{"formula": "TlCuThSe3", "sg": "Cmcm, no. 63", "xc": "hybrid DFT (HSE06)", "calculated band gap [eV]": 2.42}
{"formula": "CsNdCuTe3", "sg": "Cmcm, no. 63", "xc": "DFT (r2SCAN)", "remark": "4f levels left out", "calculated band gap [eV]": 0.00}
{"formula": "CuCr2O4", "sg": "I41/amd", "xc": "DFT (r2SCAN)", "calculated band gap [eV]": 0.26}
{"formula": "SnGe2O6", "sg": "C2, no. 5", "xc": "hybrid DFT (HSE06)", "calculated band gap [eV]": 4.54}